DFT results

crystal, space group, system, functional, remark, average electron effective mass [m0], experiment
trigonal GeSiO4, P321, "+2% biaxial strain in the (0001) plane, other dimensions held", DFT-r2SCAN, -, 0.58, -
trigonal VI2, P-3m1, -, DFT (LDA), doubtful, 0.72, -
Sn3S4Se2, -, "sheet, +1.5% uniaxial strain in its plane, at right angles to a shortest lattice vector", DFT-PBEsol, -, 0.36, -
triclinic SnGeSi2O8, P1, "+2.4% biaxial strain in the (001) plane, other dimensions held", DFT-PBEsol, -, 0.65, -
trigonal Al5InSb6, P31m, "+2.4% biaxial strain in the (10-10) plane, other dimensions held", GLLB-SC, -, 0.08, -
monoclinic AlInO3, C2/m, -, WC, -, 0.29, -
monoclinic Zr2HfO6, C2, +2.4% uniaxial strain along [100], GLLB-SC, -, 0.68, -
wurtzite BN, -, -0.8% biaxial strain in the (11-20) plane, DFT-PBE, -, 0.42, -
orthorhombic AlB5As6, Amm2, -, PBE+D3(BJ), -, 0.14, -
monoclinic CdZnBe2O4, Pm, -, DFT-PBE, -, 0.31, -
monoclinic VTaO5, P21/m, +6.75% shear strain between [100] and [010], SCAN, doubtful, 3.99, -
Mo2S3Se, C2/m, +1.6% biaxial strain in the (100) plane, GFN1-xTB (tight binding), -, 0.91, -
cubic Hf2SrBaO6, Fm-3m, -, DFT-PBEsol, -, 0.45, -
3C-SiC, F-43m, -, DFT-PBEsol, -, 0.29, electron mass = 0.31 m_e (zincblende)
rhombohedral GaScO3, R32, R32 order with 12% unlike pairs, DFT-PBEsol, -, 0.45, -
Rb2AgInCl6 double perovskite, Fm-3m, "-1.5% biaxial strain in the (001) plane, other dimensions held", DFT-r2SCAN, -, 0.30, -
orthorhombic Al4P3As, Amm2, +2.4% uniaxial strain along [010], DFT-PBEsol, doubtful, 0.32, -
TiSiC2, P3m1, +1.5% biaxial strain in the (0001) plane, r2SCAN+rVV10, -, 0.29, -
orthorhombic Ti2AlLiO6, Pmm2, at 9 GPa, DFT-PBE, doubtful, 3.84, -
rhombohedral HfAl2BaO6, R32, -, DFT-PBEsol, -, 0.54, -
BaCdAsF, P4/nmm, on the lattice of BaCdSbF, DFT-r2SCAN, -, 0.25, -
trigonal B2NP, P3m1, -, DFT-PBE, -, 0.41, -
tetragonal PbHfSr2O6, I4/m, -, r2SCAN+rVV10, -, 0.41, -
trigonal Al3Ga5Se8, P3m1, -, PBE+D3(BJ), -, 0.49, -